Calculated properties

CuPt-ordered Ga₀.₅Al₀.₅As was studied in DFT-PBE, where its volume equals 23.7 Å³ per atom.